First-principles data

| Formula | Symmetry | System | Theory | Remark | Result |
|---|---|---|---|---|---|
| In2NSb | R3m | - | PET-OMat-S (machine-learned potential) | - | V/N 25 A^3/atom |
| FeNi2Br6 | C2/m | sheet, 1 layer | rev-vdW-DF2 | - | mean nearest-neighbor separation 2.545 angstrom; out-of-plane distance between the outermost atoms 2.987 angstrom; a 3.649 angstrom; lattice parameter b 19.04 angstrom |
| YScAlN3 | P3m1 | (11-20) surface, 6.3 Å film | LDA | - | theoretical minimum direct band gap 1.444 eV |
| orthorhombic Al2 B4 N1 P5 | C222, No. 21 | - | MACE-MPA-0 (machine-learned potential) | - | formation energy -0.2 eV atom⁻¹ |
| triclinic Bi2 Sb4 Te9 | P1, No. 1 | neutral Te vacancy (VTe) (site 6 of 9), supercell of 30 atoms | r2SCAN+D3(BJ) | - | average outward breathing displacement of the defect's nearest neighbours -0.140 angstrom; maximum displacement of a host atom from its unrelaxed position 0.729 angstrom |
| ullmannite-type PdSbS(001) slab | P2_13, No. 198 | thickness t = 12.5 Å | PET-OMAD-S (machine-learned potential) | - | surface energy σ 0.5 J m⁻² |
| tetragonal B2 C1 La1 Rh2 | I4/mmm, No. 139 | - | PBEsol | - | density of states within about 0.2 eV of the Fermi energy 0.367 states/eV per atom |
| trigonal C1 W1 Zr1 | P3m1, No. 156 | - | PBE | - | density of states within about 0.4 eV of the Fermi energy 0.566 states/eV per atom |
| hexagonal Ga1 In1 Te2 | P-6m2, No. 187 | Cd on the In site (CdIn), 1 out of 8 | PBE+D3(BJ) | - | a 4.198 angstrom; c 16.57 angstrom; doped-site bond distance d_avg, averaged over the 4 nearest neighbours 2.785 angstrom; ΔV/V (per-atom volumes) -1.375 % |
| trigonal Al3 Cu1 Ir1(11-20) slab | P3m1, No. 156 | thickness t = 4.2 Å | revPBE | - | density of states within about 0.2 eV of the Fermi energy 0.614 states/eV per atom |
| tetragonal Pb5 S4 Te1 | I4/m, No. 87 | - | PET-OMat-S (machine-learned potential) | - | formation energy -0.5 eV atom⁻¹ |
| chalcopyrite AgGaS2(110) slab | I-42d, No. 122 | thickness t = 6.0 Å | SevenNet-l3i5 (machine-learned potential) | - | surface energy σ 0.4 J m⁻² |
| FeB-type HfSi(100) slab | Pnma, No. 62 | thickness t = 10.3 Å | r2SCAN+rVV10 | - | density of states within about 0.2 eV of the Fermi energy 0.457 states/eV per atom |
| trigonal Mg2 S1 Te1 | P3m1, No. 156 | - | LDA | - | theoretical widest band gap in the vicinity of the Fermi level 1.421 eV; theoretical E_gap (HOMO-LUMO) 1.421 eV |
| tetragonal Mo1 O6 W1 | P4mm, No. 99 | P on the O site (PO) (next to 1 W), biaxial ε∥ = +1.5% on (001), 4.17% P | r2SCAN | doubtful: the moment doesn't fit the electron count, so bands are partly filled on this k-mesh | total magnetic moment per cell 2.124 μ_B; maximum site-projected spin moment 0.750 μ_B |
| orthorhombic Nb1 Si6 V2(001) slab | C222, No. 21 | thickness t = 12.8 Å | PBEsol | - | density of states within about 0.2 eV of the Fermi energy 0.654 states/eV per atom |
| monoclinic Mg3 O4 Zn1 | C2/m, No. 12 | neutral Zn antisite on the Mg site (ZnMg) (site 1 of 2), supercell of 32 atoms | PBEsol | - | average outward breathing displacement of the defect's nearest neighbours 0.026 angstrom; maximum displacement of a host atom from its unrelaxed position 0.029 angstrom |
| V2CoNi3Sn2 | Pn-3m | - | WC | doubtful: it includes the strain energy of another functional's geometry | formation energy referenced to the Fm-3m phases of VCo2Sn and VNi2Sn 16.43 meV atom⁻¹ |
| Fe2Ni | - | (10-10) film, about 10 Å thick ({211} on the underlying cubic axes), with Mn for the outermost Fe | AM05 | - | E_vac − EF 3.5 eV |
| tetragonal Ba1 O4 Ru1 Sr1 | I4mm, No. 107 | - | MACE-MPA-0 (machine-learned potential) | - | V/N 15 A^3/atom |
| hexagonal Al1 Ti1(11-20) slab | P-6m2, No. 187 | thickness t = 8.5 Å | PBEsol | - | density of states within about 0.2 eV of the Fermi energy 0.906 states/eV per atom |
| rhombohedral C1 Hf1 N1 Nb1 | R3m, No. 160 | neutral N vacancy (VN), supercell of 28 atoms | LDA | - | density of states within about 0.4 eV of the Fermi energy 0.338 states/eV per atom |
| trigonal Al1 Co2 Si2 | P-3m1, No. 164 | - | PBE | - | a 3.929 angstrom; c 4.628 angstrom |
| Rb5H4Cl | I4/mmm | (001) surface, 6.2 Å film | PBE | - | surface energy σ 0.1 J m⁻² |